Computed values

Compound & Method & Remark & N_↑ − N_↓ (q = +1) [μ_B] & N_↑ − N_↓ (q = 0) [μ_B] & N_↑ − N_↓ (q = -1) [μ_B] & N_↑ − N_↓ (q = -2) [μ_B] \\
\hline
a vacancy of B beside a vacancy of N in free-standing monolayer h-BN & hybrid DFT (HSE06) & such sites, shapes and spins missed their lab check & 1 & 0.0 & 1 & 0.0 \\